First-principles data

molybdenum in Im3̄m, No. 229, Si-Cl complex formed by replacing two Mo atoms with one Si and one Cl, supercell size: 108 sites
functional: PBEsol on rescaled r2SCAN geometries
remark: the same calculation in r2SCAN missed its lab check on indium's pairs in Cu and Ag; may not be converged with the k-mesh
binding energy of the lowest-energy configuration found (positive = attractive): 0.046 eV

NiSi in Pnma, As-F pair (As on Si's site and F off-centre on a vacant Si site), MnP type structure, 96-site supercell, 3.00 Å apart, on lattice sites 2.65 Å apart, sharing no host neighbours, F beside 3 Ni
functional: PBEsol on rescaled r2SCAN geometries
remark: not checked against measurements; may include binding to the vacancy beside F; the interaction reaches far, so further shells and periodic images may matter
pair binding energy (positive when binding is favorable): 0.299 eV

ruthenium in P6₃/mmc, No. 194, pair of boron and carbon interstitials, supercell size: 96 sites
functional: RPBE on rescaled r2SCAN geometries
remark: not checked against measurements; may not be converged with the cell's size
binding energy of the lowest-energy configuration found (positive = attractive): 0.050 eV

rhodium in Fm3̄m, No. 225, Al_Rh-H_i pair, 3.30 Å pair in a 108-site cell, 3 host atoms common to both first shells, H–Rh coordination number 6
functional: PBEsol on rescaled r2SCAN geometries
remark: not checked against measurements
pair binding energy (positive when binding is favorable): 0.052 eV

one Pb atom on free-standing monolayer 1H-MoS2 with a 21.8° tilt boundary of pentagons and heptagons, with Mo-Mo bonds
functional: RPBE on r2SCAN+rVV10 geometries
remark: the same calculation in r2SCAN+rVV10 missed its lab check
depth of the deepest binding site below the free-atom energy (positive if bound): 2.52 eV
transition-state energy for penetration relative to the free atom: 2.29 eV
most favourable site energy, adatom on the perfect sheet taken as zero: -1.93 eV
saddle-point energy for permeation through the sheet, relative to an adatom on the pristine sheet: 2.89 eV

copper in Fm3̄m, No. 225, Rh_Cu-N_i pair, 1.93 Å pair in a 108-site cell, 4 host atoms common to both first shells, N–Cu coordination number 5
functional: DFT (r2SCAN)
remark: not checked against measurements
pair binding energy (positive when binding is favorable): 0.118 eV

aluminum in Fm3̄m, No. 225, Si_Al-H_i pair, 108-site cell, d_pair = 4.36 Å, 1 host neighbor in common, CN(H–Al) = 4
functional: PBEsol on rescaled r2SCAN geometries
remark: not checked against measurements
pair binding energy (positive when binding is favorable): 0.006 eV

one Cs atom on unsupported 1H-MoS₂ monolayer with three S columns removed around a single ring
functional: RPBE on r2SCAN+rVV10 geometries
remark: the same calculation in r2SCAN+rVV10 missed its lab check
depth of the deepest binding site below the free-atom energy (positive if bound): 3.02 eV
transition-state energy for penetration relative to the free atom: 3.90 eV
most favourable site energy, adatom on the perfect sheet taken as zero: -1.63 eV
saddle-point energy for permeation through the sheet, relative to an adatom on the pristine sheet: 5.28 eV

one Cs atom on free-standing monolayer 1H-WS2 with a vacancy of one W and all its six S neighbours
functional: RPBE on r2SCAN+rVV10 geometries
remark: the same calculation in r2SCAN+rVV10 missed its lab check; the empty opening is metastable
depth of the deepest binding site below the free-atom energy (positive if bound): 3.04 eV
transition-state energy for penetration relative to the free atom: -0.97 eV
most favourable site energy, adatom on the perfect sheet taken as zero: -2.15 eV
saddle-point energy for permeation through the sheet, relative to an adatom on the pristine sheet: -0.08 eV